Calculations on orthorhombic Ba$_{2}$SrCaU$_{4}$Pt$_{8}$ [Cmm2, #35] with DFT (r2SCAN) yield a net magnetic moment μ of 0.00 μB/atom.
Calculations on β-molybdenum digermanide [I4/mmm, #139] with r²SCAN+rVV10 yield a calculated density of 8.95 g cm⁻³, a ΔE vs. competing phases of 38 meV atom⁻¹, a cohesive energy of 4.85 eV/atom and a total DOS at the Fermi energy of 0.11 per eV per atom. When it is measured, the density is 8.91 g/cm³ (β, MoSi2 type, X-ray).
Calculations on the (100) surface of La4Ac2CuW2O13Cl5 [P-1] with r²SCAN+rVV10 yield a surface energy of 0.70 J m-2.
Calculations on monoclinic Bi$_{3}$SbS$_{6}$ [P2$_{1}$/m, #11] with r²SCAN+rVV10 yield a shear modulus of elasticity of 12 GPa and an E-modulus of 31 GPa.
With DFT (r2SCAN), we obtain for a (0001)-oriented surface of hexagonal Hf$_{2}$TiW$_{3}$ [P6$_{3}$/mmc, #194] a surface energy of 2.88 J m-2.
With DFT (r2SCAN), we obtain for triclinic Ag$_{2}$Hg$_{2}$SiSe$_{3}$S$_{2}$ [P1, #1] a computed E$_{gap}$ of 0.71 eV.
Calculations on monoclinic Ba$_{3}$GaN$_{3}$ [P2$_{1}$/c, #14] with hybrid DFT (HSE06) yield a computed smallest direct band-gap energy E$_{g}$,dir of 2.47 eV and a computed band gap with SOC of 2.38 eV.
Calculations on the (0001) surface of Rh7Au5Be10 [R-3m] with DFT (r2SCAN) (remark: on the Be side of (0001), next to Au and Be) yield an activation barrier E$_{a}$ for dissociative adsorption of H$_{2}$(g) calculated with the r2SCAN functional of 0.61 eV, a r2SCAN energy of H$_{2}$ fragments coadsorbed on neighboring sites of 0.11 eV and a r2SCAN transition-state energy for H$_{2}$ dissociation of 0.61 eV.
Calculations on orthorhombic NbCoGe [Pnma, #62] (non-spin-polarized) with DFT (r2SCAN) yield an enthalpy of formation of -0.42 eV/atom.
Calculations on As substituting for Se in tetragonal CuBe$_{2}$AlSe$_{4}$ [I$\bar{4}$, #82] with r²SCAN, against HSE06's band edges yield an acceptor energy level E$_{A}$ measured from the top of the valence band of 1.11 eV, a depth of the deepest CTL from the closest band edge of 1.11 eV, an E$_{peak}$ of the acceptor emission of 1.67 eV and a classical capture barrier height in the configuration coordinate diagram of 2.97 eV.
Calculations on the (103) surface of Ag2GaO4 [I41/amd] with DFT (r2SCAN) yield a surface energy of 0.74 J m-2.
With DFT (r2SCAN), we obtain for Mn2Co3Ni [Cmmm] a K$_{0}$ of 169 GPa.
With r²SCAN+rVV10, we obtain for orthorhombic Cu$_{2}$SiSe$_{3}$ [Imm2, #44] a K$_{0}$ of 76 GPa.
Calculations on Co15Ge4Si26 [C2/m] with DFT (r2SCAN) yield a K$_{0}$ of 189 GPa.
With DFT (r2SCAN), we obtain for orthorhombic Mg$_{15}$ZnS$_{16}$ [Cmm2, #35] a splitting between the lowest and next conduction bands at the conduction band minimum of 0.26 eV, a minimum VB1–VB2 splitting over states near the VBM of 0.00 eV, a lowest hole effective mass in any crystal direction of 1.68 mₑ, a m$_{h}$* along the heaviest direction of 2.65 mₑ, an energy separation between the VBM and the opposite-spin valence band edge of 0.00 eV and a splitting between the top two valence bands at the VBM of 0.01 eV.
With DFT (r2SCAN), we obtain for a (011)-oriented surface of orthorhombic CsAlO(TeO$_{3}$) [Pna2$_{1}$, #33] (remark: may be polar) a surface energy of 0.61 J m-2.
Calculations on CaVO3 [R-3c] with DFT-PBEsol yield a weighted surface energy of the Wulff shape of 1.21 J m-2, an elongation of the crystal's equilibrium form of 1 and a formation energy of a 5 nm nanoparticle of -2.745 eV/atom.
Calculations on the (01-15) surface of CoGaSn [R-3m] (no spin) with DFT (r2SCAN) yield a WF of 4.52 eV.
Calculations on orthorhombic ZrIr [Pnma, #62] with DFT-PBEsol yield an enthalpy of formation of -0.85 eV/atom.
Calculations on tetragonal UZrC$_{2}$ [I4$_{1}$/amd, #141] with DFT (r2SCAN) yield a calculated density of 10.23 g cm⁻³, a ΔE vs. competing phases of 22 meV atom⁻¹, a cohesive energy of 7.22 eV/atom and a total DOS at the Fermi energy of 0.57 per eV per atom.
Calculations on In3TeSe3 [R-3] with r²SCAN+rVV10 yield a K$_{0}$ of 32 GPa.
With DFT (r2SCAN), we obtain for triclinic Bi$_{4}$Nb$_{10}$TcTeO$_{36}$ [P1, #1] (remark: the magnetic order is undecided) a net magnetic moment μ of 0.06 μB/atom.
Calculations on HfTi2SnC2Sb [P2/m] with DFT (r2SCAN) yield an enthalpy of formation of -0.73 eV/atom.
Calculations on a (010)-oriented surface of monoclinic La$_{2}$MgZrO$_{6}$ [P2$_{1}$/c, #14] with DFT (r2SCAN) (remark: on (010), nearest to O and Zr) yield a r2SCAN energy of H$_{2}$ fragments coadsorbed on neighboring sites of -0.36 eV.